Formula	Space group	Case	Method	Remark	ΔE_sub [eV]
tetragonal Zr₂Pd₉Zn	P4/mmm	Ag-for-Pd substitution (Ag_Pd) (site 4 of 4), 1 in every 36 substituted	HSE06	doubtful: it includes the strain energy of another functional's geometry	0.59
rhombohedral Mg₂Zn₅S₆Se	R3m	Al-for-Zn substitution (Al_Zn) (site 5 of 5), 1 in every 15 substituted	HSE06	doubtful: it includes the strain energy of another functional's geometry	1.49
chalcopyrite CdGeAs2	I-42d	N substituting for As, 1 in 16	HSE06	-	1.54
orthorhombic MgCd₂SSe₂	Imm2	Bi-for-Se substitution (Bi_Se), 1 in every 10 substituted	SevenNet-l3i5 (machine-learned potential)	-	2.36